GGA-PBE run on GaInO3 (P63/mmc), on the lattice of ScInO3 finished: CBM effective mass = 0.12 m_0
PBE+D3(BJ) run on orthorhombic SrPbPI (Pmm2, No. 25) finished: minimum optical phonon frequency ω_min at the Γ point (imaginary modes negative) = -30.43 cm⁻¹